Computed values

| formula | system | theory | remark | EB(O 1s) − ⟨EB(O 1s, defect-free film)⟩ [eV] |
|---|---|---|---|---|
| amorphous InGaZnO₄ | O atom (of a hydroxyl; neighbours Ga at 1.96 Å (which has 4 O), Zn at 2.16 Å (4 O), Ga at 2.17 Å (5 O); H at 0.984 Å; 0.98 Å from the defect) at interstitial H (charge -1; as a hydroxyl; nearest metals Zn at 2.3 Å, Ga at 2.3 Å, Ga at 2.5 Å, Ga at 2.6 Å and Zn at 2.9 Å) | LAK ΔSCF on r2SCAN geometries | a learned potential made the glass; it may ionize in a larger cell; metals trap two of the electrons, and in HSE06 such forms are almost never as stable as charge +1; without the cell's charged background, about 0.2 eV higher per unit of positive charge | 1.10 |